DFT results

A Ta–Zr defect pair (TaHf–ZrHf) in baddeleyite-type hafnium oxide (charge -1, spin 1, about C1 symmetry, nucleus: Hf with 7 O at 2.06 to 2.25 Å, 3.39 Å from the atom with the most spin) was studied in DD-PBE0 on HSE06 geometries (remark: hardly checked against measurements for such a metal; the isotropic part lacks core polarization), where its isotropic ¹⁷⁷Hf hyperfine coupling a equals 8.42 MHz and its axial ¹⁷⁷Hf hyperfine coupling b (A∥ = a + 2b) equals -0.20 MHz.